* γ-MnO2H: PBEsol+DMFT at 600 K, paramagnetic maximum root-mean-square z component of the instantaneous local moment in DMFT 3.99 Bohr magnetons, DMFT long-time local moment along one axis in the paramagnetic state, maximum over sites 3.9 Bohr magnetons, Eg (DMFT, paramagnetic) 1.9 eV
* Y6Ni16Si7 in Fm-3m: PBEsol+DMFT at 600 K with a fixed double counting, paramagnetic paramagnetic DMFT band gap 0.0 eV, DMFT mass enhancement 1.3, electronic specific heat coefficient γ per formula unit from dynamical mean-field theory 64.7 mJ/(mol K²), maximum root-mean-square z component of the instantaneous local moment in DMFT 1.00 Bohr magnetons, DMFT long-time local moment along one axis in the paramagnetic state, maximum over sites 0.1 Bohr magnetons
* NaAuS2 in C2/m: HSE06 net magnetic moment μ 0.0 Bohr magnetons per atom
* Mn3Al8O18 (manganese aluminum oxide) in P-1: r2SCAN+U V/N 9 A^3/atom
* KNi2Te3 (potassium nickel telluride) in R-3m: r2SCAN calculated density 5.38 g/cm^3, decomposition energy (negative if stable) 24 meV/atom, cohesive energy per atom 3.27 eV atom⁻¹
* chalcopyrite ZnSiN2: r2SCANh formation energy from the elements -1.0 eV atom⁻¹
* Bi2TeO6 in Cmce: PBE formation energy from the elements -1.1 eV atom⁻¹
* KLi5P2 (potassium lithium phosphide) in R-3m: HSE06 computed smallest direct band-gap energy Eg,dir 1.65 eV
* TiCs2SiS6 in P-1: r2SCAN+rVV10 calculated density 3.04 g/cm^3, decomposition energy (negative if stable) 62 meV/atom, cohesive energy per atom 4.20 eV atom⁻¹
* wurtzite LiBr: r2SCAN formation energy from the elements -1.7 eV atom⁻¹ [experiment: LiBr (NaCl type, Fm-3m): formation enthalpy -1.82 eV/atom (298 K)]
* AlZnSbTe in Pmm2: HSE06 computed smallest direct band-gap energy Eg,dir 2.02 eV
* BaMn3O4 in Ama2: r2SCAN+U formation energy from the elements -2.1 eV atom⁻¹